compound, symmetry, functional, heat of formation [eV per atom]
Ti2Hf2CN3, "R-3m, No. 166", PET-OMat-S (machine-learned potential), -1.58